First-principles data

We ran HISS on the self-trapped-hole peroxide state (q = +2) in a-In-Ga-Zn-O with In:Ga:Zn = 2:1:1 (residing within a few Å of an O atom with states at the top of the valence band, original first shell: Ga at 1.94 Å, Zn at 1.95 Å, In at 2.06 Å) (remark: a learned potential made the glass; not checked against measurements, and a related check on crystals missed; a single hole may be bound too weakly; one site in one model) and found that its effective correlation energy U is -0.88 eV.